Simulation summary

OFR2 run on WCo3 [P-6m2] finished: density of states within about 0.2 eV of the Fermi level = 1.018 states/eV per atom, mean Fermi velocity = 2.970 10⁵ m/s, spin polarisation near the Fermi level = -38.93 %, largest spin moment on one atom = 1.718 μB
TM run on VSe [P63/mmc], +1.6% strain applied along the [1-100] axis (remark: not the ground state) finished: density of states within about 0.2 eV of the Fermi level = 0.453 states/eV per atom, mean Fermi velocity = 2.983 10⁵ m/s, spin polarisation near the Fermi level = 16.37 %, largest spin moment on one atom = 2.430 μB
TASK run on CdHgZn2Te4 [Pm] finished: hole mass (harmonic mean over directions) = 0.259 m_e
DFT-LDA run on NaBrF2 [R-3m] finished: volume = 16.6 Å³ per atom